Simulation summary

GaAl2N3 [I-4m2]
functional: HSE06
cell volume per atom: 10.7 Å^3/atom

Pb3Sn2Se4Te [R3m]
functional: r²SCAN
ΔE_f: -0.53 eV/atom

Mn [Pm-3n]
functional: PBEsol
cell parameter a: 4.366 Å
calculated density: 8.768 g/cm3
nearest-neighbor distance averaged over all atoms: 2.247 Å
closest atom–atom distance: 2.183 Å
expt.: Mn (cubic): density = 7.47 g/cm³ (293 K)

Ca3InN3 [Cmcm]
functional: r²SCAN
cell parameter a: 9.132 Å
lattice constant b: 10.41 Å
length of lattice vector c: 5.031 Å

CeRuSn(010) slab [C2/m], 9.5 Å thin film
functional: HSE06
calculated E_g: 0.00 eV

GeSiC3 [Imm2]
functional: PET-MAD-S 1.6 (machine-learned potential)
cell volume per atom: 10.0 Å^3/atom

W3VS7Te [P3m1], neutral W monovacancy (v_W) (site 3 of 3), 36-atom supercell
functional: rVV10
DOS within ~0.4 eV of E_F: 0.251 states/eV per atom
near-E_F spin polarization: -17.97 %
net μ_spin per cell: 2.513 Bohr magnetons
maximum atom-resolved spin moment: 0.664 Bohr magnetons

SrMg4Y3 [P4/mmm], Ag substituting for Mg, 1 in 16
functional: r2SCAN+SOC
DOS within ~0.4 eV of E_F: 0.902 states/eV per atom

Ti6CuGa2(10-10) slab [P-62m], 12.6 Å thin film
functional: HSE06
calculated E_g: 0.00 eV

Fe2Ir5Ni2 [C2/m]
functional: LDA
remark: not the ground state
DOS within ~0.2 eV of E_F: 1.397 states/eV per atom
near-E_F spin polarization: 7.87 %
maximum atom-resolved spin moment: 2.292 Bohr magnetons

CsGaBiH [P3m1], (11-20) surface, 11.3 Å film
functional: HSE06
calculated direct gap E_g,dir: 1.721 eV

MgLa3Al2(10-10) slab [P-3m1], 9.3 Å thin film
functional: PET-OMat-S (machine-learned potential)
surface energy γ: 0.81 J m⁻²

NbPdSi [Pnma], substitutional Ni impurity at the Pd site (Ni_Pd), 1/8 substitution
functional: r²SCAN
substitutional energy: 0.04 eV

beta-PtAl
functional: PBEsol
DOS within ~0.2 eV of E_F: 0.336 states/eV per atom
average Fermi velocity: 9.252 10⁵ m/s

ZrRuIn [Cmcm]
functional: PBEsol
lowest zone-center optical phonon frequency (negative if imaginary): 108.2 cm^-1

CaMg5As4(11-20) slab [P-3m1], 8.6 Å thin film
functional: PET-OMAD-S (machine-learned potential)
surface energy γ: 0.81 J m⁻²

PtNiCu6 [C2/m]
functional: SOGGA
remark: doubtful: it includes the strain energy of another functional's geometry
ΔE_f: -0.04 eV/atom

Rb2Pt3S4 [Fmmm], substitutional Bi impurity at the S site (Bi_S), 1/16 substitution
functional: r²SCAN
net μ_spin per cell: 1 Bohr magnetons
maximum atom-resolved spin moment: 0.155 Bohr magnetons

WPd4 [I4/m]
functional: BEEF-vdW
cell volume per atom: 15.4 Å^3/atom

CrRuPt4 [Amm2]
functional: PET-OMat-S (machine-learned potential)
cell volume per atom: 14.8 Å^3/atom

ZrFe6P4 [P-6m2]
functional: r2SCAN-L
DOS within ~0.4 eV of E_F: 0.667 states/eV per atom

Ba5Nb4O15 [P-3m1]
functional: LDA
calculated largest gap near E_F: 2.659 eV
calculated ε(lowest unoccupied) − ε(highest occupied): 2.659 eV
expt.: band gap = 3.85 eV (layered perovskite)

K2PbSnAs2(11-20) slab [P3m1], 8.4 Å thin film
functional: PBEsol
conduction band minimum below the vacuum level: 2.77 eV

CdSe [Fm-3m], Nb substituting for Cd, 1 in 16
functional: PBEsol
cell parameter a: 5.630 Å
mean dopant-site bond length (CN = 6): 2.638 Å
change in cell volume per atom: 0.116 %

CoGa2 [Cmcm], (001) surface, 6.9 Å film
functional: r²SCAN
surface energy γ: 1.42 J m⁻²

TaPt2Se6 [P-3m1], substitutional Bi impurity at the Ta site (Bi_Ta), 1/4 substitution
functional: r²SCAN
remark: doubtful: it includes the strain energy of another functional's geometry
substitutional energy: 1.87 eV

BaMnF4 [Cmc2_1]
functional: HSEsol
remark: not the ground state
magnetic moment per atom: 0.83 μB/atom

Sc4Zr [C2/m], substitutional Hf impurity at the Sc site (Hf_Sc), 1/24 substitution
functional: AM05
remark: doubtful: it includes the strain energy of another functional's geometry
substitutional energy: 0.09 eV

CsK2YbP2O8 [P-3m1], substitutional Se impurity at the O site (Se_O) (site 1 of 2), 1/16 substitution
functional: r²SCAN
average nearest-neighbor distance at the doped site: 2.186 Å
change in cell volume per atom: 12.36 %

Li2PdBr6 [P-31m], sheet, 3L
functional: TASK
IP: 7.52 eV

ZnSeO3 [Pnma]
functional: RS-DDH
calculated largest gap near E_F: 5.870 eV
calculated ε(lowest unoccupied) − ε(highest occupied): 5.870 eV

BaCa2Br6(11-20) slab [P-31m], 14.7 Å thin film
functional: WC
remark: doubtful: it includes the strain energy of another functional's geometry
surface energy γ: 0.22 J m⁻²